Within r2SCAN meta-GGA, NbRhGe in Pnma is found to have a formation enthalpy of -0.67 eV/atom.